Computed values

Calculations on iridium disulphide [Pnma] with r²SCAN yield an Ir RMS displacement per axis at 0 K of 0.026 Å and a S RMS displacement per axis at 0 K of 0.042 Å.
With r2SCAN + spin-orbit coupling, we obtain for holes in CuSCN [P63mc] a Seebeck coefficient S at room temperature and doping concentration 1e+18 cm⁻³ of 546 μV K⁻¹, a Seebeck coefficient S at room temperature and doping concentration 1e+19 cm⁻³ of 351 μV K⁻¹, a Seebeck coefficient S at room temperature and doping concentration 1e+20 cm⁻³ of 174 μV K⁻¹ and a Seebeck coefficient S at room temperature and doping concentration 1e+21 cm⁻³ of 55 μV K⁻¹.
Calculations on electrons as charge carriers in dicopper tin trisulfide [Cmc2₁] with HSE06 + spin-orbit coupling yield a Seebeck coefficient S at T = 900 K and doping concentration 1e+18 cm⁻³ of -353 μV K⁻¹, a Seebeck coefficient S at T = 900 K and doping concentration 1e+19 cm⁻³ of -223 μV K⁻¹ and a Seebeck coefficient S at T = 900 K and doping concentration 1e+20 cm⁻³ of -110 μV K⁻¹.
With r2SCAN+rVV10 and r2SCAN, we obtain for boehmite (aluminium oxide hydroxide) [Cmc2₁] (remark: signs depend on the cell's orientation) a d15 of -0.5 pC/N, a d24 of -9.3 pC/N, a d31 of -0.2 pC/N, a d32 of -5.6 pC/N and a d33 of -0.2 pC/N.
With r2SCAN + spin-orbit coupling, we obtain for electrons as charge carriers in ordered Mg₀.₂₅Cd₀.₅Zn₀.₂₅Te [I4̄] a largest ratio of power factor to scattering time at 600 K with a thermopower of at least 100 μV/K in magnitude of 3.9 ×10¹⁰ W/(m K² s) and a largest ratio of power factor to scattering time at 900 K with a thermopower of at least 100 μV/K in magnitude of 8.9 ×10¹⁰ W/(m K² s).
With r²SCAN, we obtain for K2SrNb6Cl18 [R-3] (at 300 K) a wavenumber below which modes carry 50% of the heat in a polycrystal with 100 nm grains of 28 1/cm and a wavenumber below which modes carry 90% of the heat in a polycrystal with 100 nm grains of 48 1/cm.
With r2SCAN + spin-orbit coupling, we obtain for CuIn₅Se₄S₄ [P4̄2m] (remark: The undoped crystal's own electrons and holes change the coefficient by 10 μV/K or more up to 10¹⁹ per cm³ at 600 K and up to 10²⁰ at 900 K, and the second set's often at heavier doping and lower temperature too. Those values, of which some even have their sign reversed, hang on the gap, and on giving electrons and holes the same relaxation time. r2SCAN usually makes a gap too narrow. HSE06 gives these bands a gap of 1.34 eV; The holes are so heavy that they may hop rather than move in bands, which the calculation assumes) an undoped thermopower at 600 K with ∇T along a of -438 μV K⁻¹, an undoped thermopower at 900 K with ∇T along a of -291 μV K⁻¹, an intrinsic c-axis thermopower at 600 K of -455 μV K⁻¹ and an intrinsic c-axis thermopower at 900 K of -302 μV K⁻¹.
Calculations on PdF4 [Fdd2] with r2SCAN + spin-orbit coupling (remark: The undoped crystal's own electrons and holes change the coefficient by 10 μV/K or more up to 10¹⁹ per cm³ at 900 K, and the second set's often at heavier doping and lower temperature too. Those values hang on the gap, and on giving electrons and holes the same relaxation time. r2SCAN usually makes a gap too narrow. HSE06 gives these bands a gap of 2.97 eV; The holes are so heavy that they may hop rather than move in bands, which the calculation assumes) yield a ni at 600 K of 9.6e+15 cm^-3 and a ni at 900 K of 1e+18 cm^-3.